Simulation summary

HSE predicts that Ti$_2$Sr$_2$BaGeO$_9$ (P4/mmm, tetragonal) has a calculated least direct gap of 3.67 eV and a calculated band gap with spin-orbit coupling of 3.29 eV.
HSE predicts that the magnesium zinc antimonide Mg$_5$ZnSb$_4$ (I2$_1$2$_1$2$_1$, orthorhombic) has a calculated least direct gap of 1.50 eV.